First-principles data

We ran DFT-r2SCAN on Ba2HfSnO6 (space group Fm-3m) and found that its D_calc is 7.74 g/cc, its energy relative to the most stable decomposition products is -8 meV per atom and its cohesive energy E_c is 6.14 eV/atom.
When Rb2GeBr4 (space group Pnma) is calculated with DFT-r2SCAN, the D_calc is 3.65 g/cc and the cohesive energy E_c is 2.94 eV/atom.